SrCu2Au3 (P6/mmm) | DFT-PBEsol | magnetic moment per atom 0.00 μB per atom
CaPt2Al2 (P4/nmm) | DFT (r2SCAN) | magnetic moment per atom 0.00 μB per atom
Rb2GeS3 (C2/m) | r2SCAN+rVV10 | magnetic moment per atom 0.00 μB per atom
ZrMnSi (Pnma) | DFT-PBE | magnetic moment per atom 0.00 μB per atom
Li2NiO3 (C2/m) | DFT (r2SCAN) | magnetic moment per atom 0.00 μB per atom
TaNbSn (I4mm) | DFT (r2SCAN) | magnetic moment per atom 0.00 μB per atom
BeSnF6 (P2_1/c) | r2SCAN+rVV10 | magnetic moment per atom 0.00 μB per atom
L10 PtHg | DFT (r2SCAN) | magnetic moment per atom 0.00 μB per atom
Mg2OsH6 (R-3) | r2SCANh | magnetic moment per atom 0.00 μB per atom
AcC2 (I4/mmm) | DFT (r2SCAN) | magnetic moment per atom 0.00 μB per atom
HfTiN2 (I4_1/amd) | DFT (r2SCAN) | magnetic moment per atom 0.00 μB per atom
LiTlS (Pnma) | HSE06+D3 | magnetic moment per atom 0.00 μB per atom